DFT results

## high-temperature hexagonal CsCuCl3
PW91 results
net magnetic moment: 0.2 μB/atom

## trigonal ZrSi2C3 in P3m1
r2SCAN meta-GGA results
volume: 12 Å³/atom

## orthorhombic Ga4PAs2Sb in Amm2, -2% axial strain in the [010] direction
DFT (PBE) results
energy relative to the unstrained cell: 3.294 meV/atom
uniaxial stress, positive in tension: -2.082 GPa

## hexagonal Ni3Si2 in P-6m2
WC results
remark: doubtful: it includes the strain energy of another functional's geometry
formation energy: -0.5 eV/atom
observed: Ni3Si2 (Cmc21): formation enthalpy -232.3 kJ/mol (298 K)

## orthorhombic Sr2HfTiO6 in Amm2
LAK results
remark: doubtful
mean electron effective mass: 3.02 m_e

## trigonal MgZn3O4 in P3m1
DFT (PBEsol) results
remark: without LO-TO splitting
highest zone-center phonon frequency: 586 cm-1

## trigonal ZnSiN2 in P3m1
DFT (PBEsol) results
hole mass (harmonic mean over directions): 0.565 m_e

## tetragonal Mg2MnAs2O9 in I4cm
PBE+U results
lattice constant a: 9.120 Å
lattice constant c: 9.812 Å

## tetragonal Co2AgF6 in P42/mnm
PBE+U results
net magnetic moment: 0.8 μB/atom

## PtNi2CoAl2 in P4mm
DFT (PBE) results
remark: doubtful
lattice constant c: 9.088 Å

## trigonal PbSiC2 in P3m1
GW (G0W0@PBE) results
computed smallest direct gap: 0.936 eV

## cubic InSn in Pm-3m
DFT (PBE) results
density of states within about 0.2 eV of the Fermi level: 0.511 states/eV per atom
mean Fermi velocity: 13.36 10⁵ m/s

## hexagonal InBiO2 in P63/mmc
PBE+D3(BJ) results
remark: doubtful: it includes the strain energy of another functional's geometry
formation energy: -0.9 eV/atom

## trigonal Sn2ZrS6 in P-3m1
DFT-LDA results
remark: doubtful
hole mass (harmonic mean over directions): 0.749 m_e

## orthorhombic BaCdPb2 in Amm2, constrained to the BaCdSn2 lattice
DFT (PBEsol) results
density of states within about 0.2 eV of the Fermi level: 0.429 states/eV per atom
mean Fermi velocity: 6.059 10⁵ m/s

## tetragonal Pb2TiTaO6 in P4/mmm, +1.6% axial strain in the [110] direction
SCAN results
remark: doubtful
largest spin moment on one atom: 0.524 μB